Within r²SCAN+U, a random alloy of V$_{0.25}$Ti$_{0.75}$O$_2$ (C2/m) is found to have a mean magnitude of m$_s$(V) inside atomic spheres of 0.75 μ_B.
A V$_{\mathrm{Te}}$ center in CdHg$_2$Te$_3$ (Cc) (site 4a at 0.37 0.42 0.12) was studied in r²SCAN+rVV10 with HSE06 band edges (remark: further charges may be stable), where its transition level (+2/0) above E$_v$ equals 0.29 eV and its transition level (+2/0) below E$_c$ equals 0.19 eV.